Calculated properties

| crystal | space group | case | theory | remark | result |
|---|---|---|---|---|---|
| Zn5S2Se2Te | Imm2 | (100) surface, 8.0 Å film | r2SCAN+D3(BJ) | - | theoretical band gap 2.00 eV |
| PbBrI | R3m | - | r2SCAN+rVV10 | - | mean atomic volume 38.7 Å^3/atom |
| NbWS4 | P-6m2 | Fe replacing Nb (Fe_{Nb}), on 1 of 4 sublattice sites | PBE+D3(BJ) | doubtful | electronic DOS in a window of about ±0.4 eV centered on the Fermi energy 0.148 states/eV per atom |
| calcium ruthenium trioxide (CaRuO3) | Pnma | (1 0 0) surface plane, 8.3 Å slab | GGA-PBEsol | - | WF 4.53 eV |
| D023 zirconium trialuminide(1 0 0) surface | I4/mmm | 8.0 Å slab | GGA-PBEsol | - | electronic DOS in a window of about ±0.2 eV centered on the Fermi energy 0.521 states/eV per atom |
| In2GaAsSb2 | P3m1 | - | PBE+D3(BJ) | doubtful: it includes the strain energy of another functional's geometry | heat of formation -0.10 eV atom⁻¹ |
| gray tin (tin) | - | (0 0 1) surface plane, 10.0-Å-thick slab passivated with hydrogen | GGA-PBE | - | VBM depth below vacuum 4.84 eV |
| PtNi6 | C2/m | (100) surface, 15.0 Å film | GGA-PBEsol | - | γ_surf 2.70 J/m² |
| MgTaNbO6(1 0 0) surface | P4_2nm | 4.8 Å slab | GGA-PBEsol | - | VBM depth below vacuum 8.07 eV |
| RbCl | R-3m | S substituting for Cl, under +1% of biaxial strain in the (111) plane, 1 in 16 | GGA-PBE | - | net magnetic moment of the simulation cell (spin only) 1 μB |
| Hf2TaC3(0 0 1) surface | I4/mmm | 20.6 Å slab | MACE-MPA-0 (machine-learned potential) | - | γ_surf 2.07 J/m² |
| HgZnSeTe | R3m | In replacing Zn (In_{Zn}), on 1 of 7 sublattice sites | MACE-MPA-0 (machine-learned potential) | - | energy of substitution 0.31 eV |